RhPt2Ga8 (C2/m, No. 12)
functional: r2SCAN
spectral width of the indefinite-permittivity range: 0.00 eV
mean interband ε″ (800–2500 nm): 46

Ba3In2Sn2 (Immm, No. 71)
functional: r2SCAN
spectral width of the indefinite-permittivity range: 0.26 eV
mean interband ε″ (800–2500 nm): 11

Ta5W (Cmmm)
functional: r2SCAN
spectral width of the indefinite-permittivity range: 0.00 eV
mean interband ε″ (800–2500 nm): 27

Ca6Ag2Zn (Fmmm)
functional: r2SCAN
spectral width of the indefinite-permittivity range: 0.00 eV
mean interband ε″ (800–2500 nm): 19

La2Al3Si (Pmm2, No. 25)
functional: r2SCAN
spectral width of the indefinite-permittivity range: 0.00 eV
mean interband ε″ (800–2500 nm): 21

Sr3Zn8Al3 (Immm, No. 71)
functional: r2SCAN
spectral width of the indefinite-permittivity range: 0.00 eV
mean interband ε″ (800–2500 nm): 54

Zr2SnN (R-3m, No. 166)
functional: r2SCAN
spectral width of the indefinite-permittivity range: 0.00 eV
mean interband ε″ (800–2500 nm): 39

YAu2Zn3 (C2/m, No. 12)
functional: r2SCAN
spectral width of the indefinite-permittivity range: 0.00 eV
mean interband ε″ (800–2500 nm): 50

V3Rh2 (I4/mmm)
functional: r2SCAN
spectral width of the indefinite-permittivity range: 0.00 eV
mean interband ε″ (800–2500 nm): 60

Ca5Rh2Zn5 (C2/m, No. 12)
functional: r2SCAN
spectral width of the indefinite-permittivity range: 0.00 eV
mean interband ε″ (800–2500 nm): 34

Ca2Ru2As2N (C2/m, No. 12)
functional: r2SCAN
spectral width of the indefinite-permittivity range: 0.00 eV
mean interband ε″ (800–2500 nm): 22

RbCu4Se3 (P4/mmm)
functional: r2SCAN
spectral width of the indefinite-permittivity range: 0.00 eV
mean interband ε″ (800–2500 nm): 2.7

Ca5Rh2Au2 (Cmce, No. 64)
functional: r2SCAN
spectral width of the indefinite-permittivity range: 0.00 eV
mean interband ε″ (800–2500 nm): 33

PtGa (P63/mmc, No. 194)
functional: r2SCAN
spectral width of the indefinite-permittivity range: 0.00 eV
mean interband ε″ (800–2500 nm): 7.8

Y2Pd5Ge2 (P4/mmm)
functional: r2SCAN
spectral width of the indefinite-permittivity range: 0.00 eV
mean interband ε″ (800–2500 nm): 39

YbIrSn (P-62m, No. 189)
functional: r2SCAN
spectral width of the indefinite-permittivity range: 0.00 eV
mean interband ε″ (800–2500 nm): 47